Simulation summary

a free-standing (101) film of 7 cation layers cut from rutile (P42/mnm) TiO2, bare by LDA on r2SCAN+rVV10 geometries (remark: not checked against measurements; these methods wrongly put other TiO2 phases below rutile) → energy above the bulk P42/mnm rutile phase 309.1 meV per cation